Simulation summary

Crystal	System	Method	Remark	Interatomic distance of the O–N bond [Å]	Highest harmonic vibrational frequency of the defect atoms (host fixed) [cm⁻¹]	net charge on that O (Bader partitioning) [e]	net charge on that N (Bader partitioning) [e]
nitrogen substituting for oxygen in amorphous InGaZnO₄	charge +1, as N bonded to an O, with O bonded to Zn at 1.93 Å, Zn at 2.14 Å, In at 2.53 Å, and N bonded to Ga at 1.89 Å, In at 2.11 Å, Zn at 2.19 Å	r2SCAN meta-GGA	a learned potential made the glass	1.527	778	-0.87	-0.89
N_O in amorphous In-Ga-Zn-O (In:Ga:Zn = 2:2:1)	charge +1, as N bonded to an O, with O bonded to Zn at 1.96 Å, In at 2.24 Å, In at 2.27 Å, and N bonded to Ga at 1.88 Å, In at 2.12 Å	r2SCAN meta-GGA	a learned potential made the glass	1.579	754	-0.92	-0.87